{"compound": "LiTi3S6", "space_group": "P-3m1", "system": "Se-for-S substitution (site 2 of 3), 1 in 18", "method": "PBEsol", "remark": "doubtful", "density of states within about 0.4 eV of the Fermi level [states/eV per atom]": 0.355}
{"compound": "VAlO3", "space_group": "R-3", "method": "vdW-DF2", "remark": "doubtful", "density of states within about 0.4 eV of the Fermi level [states/eV per atom]": 0.348, "spin polarisation near the Fermi level [%]": 99.18}
{"compound": "TiVRuC", "space_group": "P-3m1", "system": "Se-for-C substitution (next to 6 Ti), 1 in 8", "method": "r2SCAN+SOC", "density of states within about 0.4 eV of the Fermi level [states/eV per atom]": 0.670}
{"compound": "HfZrTiN3", "space_group": "P3m1", "method": "optB88-vdW", "density of states within about 0.4 eV of the Fermi level [states/eV per atom]": 0.359}
{"compound": "Ta2W2GeSi7", "space_group": "Cm", "system": "neutral Si vacancy defect (site 4 of 7), 36-atom cell", "method": "r2SCAN", "density of states within about 0.4 eV of the Fermi level [states/eV per atom]": 0.253}
{"compound": "rock-salt ScSb", "space_group": "Fm-3m", "method": "LDA", "density of states within about 0.4 eV of the Fermi level [states/eV per atom]": 0.216}
{"compound": "TiN", "space_group": "I4/mmm", "system": "neutral Ti vacancy defect, under +0.75% of biaxial strain in the (001) plane, 54-atom cell", "method": "r2SCAN", "remark": "doubtful", "density of states within about 0.4 eV of the Fermi level [states/eV per atom]": 0.362}
{"compound": "HfTaSi", "space_group": "Amm2", "system": "Y-for-Hf substitution (next to 6 Si and 4 Ta), 25% Y", "method": "PBEsol", "remark": "doubtful: the average over energy may be far from the value at the Fermi level itself, and can even change the other way", "density of states within about 0.4 eV of the Fermi level [states/eV per atom]": 0.681}
{"compound": "Ge4Si3C", "space_group": "R3m", "system": "Sn-for-Si substitution (site 1 of 3), 1 in 12", "method": "PBEsol", "density of states within about 0.4 eV of the Fermi level [states/eV per atom]": 0.117}
{"compound": "CoPtSi4", "space_group": "R-3m", "system": "Ni-for-Co substitution, 1 in 4", "method": "PBE", "density of states within about 0.4 eV of the Fermi level [states/eV per atom]": 0.198}
{"compound": "ZrGeS3Se", "space_group": "P3m1", "system": "P-for-S substitution (site 2 of 3), 8.33% P", "method": "PBE+D3(BJ)", "density of states within about 0.4 eV of the Fermi level [states/eV per atom]": 0.238}
{"compound": "ZnPb", "space_group": "Pm-3m", "method": "PBE", "remark": "doubtful", "density of states within about 0.4 eV of the Fermi level [states/eV per atom]": 0.467}
{"compound": "Ba2N", "space_group": "R-3m", "system": "neutral Ba vacancy defect, 36-atom cell", "method": "r2SCAN+D3(BJ)", "density of states within about 0.4 eV of the Fermi level [states/eV per atom]": 0.388}
{"compound": "TiSnS2Se2", "space_group": "P3m1", "system": "neutral Se vacancy (site 1 of 2), 24-atom cell", "method": "rev-vdW-DF2", "remark": "doubtful", "density of states within about 0.4 eV of the Fermi level [states/eV per atom]": 0.358}
{"compound": "TiNbAlC", "space_group": "P-6m2", "system": "under +0.5% of biaxial strain in the (0001) plane", "method": "PBEsol", "density of states within about 0.4 eV of the Fermi level [states/eV per atom]": 0.351}
{"compound": "TaWS3Se", "space_group": "P3m1", "system": "neutral Se vacancy defect, 24-atom cell", "method": "LDA", "remark": "doubtful", "density of states within about 0.4 eV of the Fermi level [states/eV per atom]": 0.408}